[r²SCAN+rVV10] (010)-oriented NiSi (Pnma axes, b shortest) with 7.1 hydrogen atoms per square nanometer adsorbed on its previously bare surface, 1.13 nm² cell (remark: a rebuilt layer, which a real surface needn't reach; from a provisional projection; the starting surface has a lower form): pre-modification mean ICOHP of intact back-bonds to Ni and Si at surface Si sites that receive 1 added H = -2.22 eV, average ICOHP per intact back bond to Ni or Si on the modified surface, for surface Si coordinated by 1 added H = -2.26 eV